At the BEEF-vdW level, RhCu2 intermetallic in P-3m1, #164 shows an electronic DOS in a window of about ±0.2 eV centered on the Fermi energy of 0.895 states/eV per atom, a mean carrier speed at the Fermi energy of 3.524 10⁵ m/s, a free-carrier plasma energy averaged over all directions of 6.475 eV, a ħω_p,ab of 6.742 eV, an ω_p ∥ c of 5.905 eV and a (ρλ)_avg over directions of 7.194 10⁻¹⁶ Ω m².

At the r2SCAN level, platinum monogermanide in P3m1, #156 shows an electronic DOS in a window of about ±0.2 eV centered on the Fermi energy of 0.503 states/eV per atom.

At the PBEsol level, TaW2ReP4 (tantalum tungsten rhenium phosphide) in P-6m2, #187 shows an electronic DOS in a window of about ±0.2 eV centered on the Fermi energy of 0.456 states/eV per atom, a G_VRH of 130.4 GPa, a polycrystalline Young's modulus (Hill) of 333.0 GPa, a second-order elastic constant C11 of 346.9 GPa, a second-order elastic constant C12 of 160.0 GPa and a second-order elastic constant C13 of 191.8 GPa.

At the r2SCAN+rVV10 level, In2CoNiSb2 (indium cobalt nickel antimonide) in R3m, #160 (under biaxial strain of -0.5% in the (10-10) plane) shows an electronic DOS in a window of about ±0.2 eV centered on the Fermi energy of 0.286 states/eV per atom, a strain energy per atom of 0.498 meV/atom and an average in-plane stress (σ_xx + σ_yy)/2 (tensile > 0) of -0.836 GPa.

According to r2SCAN, F2 Fe2 O1 Pb2 S2 in I4/mmm, #139 (under an applied pressure of 6 GPa) has an electronic DOS in a window of about ±0.2 eV centered on the Fermi energy of 0.225 states/eV per atom.

At the v2-sregTM level, YCu5Sb (yttrium copper antimonide) in P4/mmm, #123 shows an electronic DOS in a window of about ±0.2 eV centered on the Fermi energy of 0.509 states/eV per atom.

According to r2SCAN, Sr2CuAl intermetallic in R3m, #160 has an electronic DOS in a window of about ±0.2 eV centered on the Fermi energy of 0.849 states/eV per atom and a mean carrier speed at the Fermi energy of 3.470 10⁵ m/s.

According to TPSS, Li5Pt intermetallic in P-62m, #189 has an electronic DOS in a window of about ±0.2 eV centered on the Fermi energy of 0.287 states/eV per atom.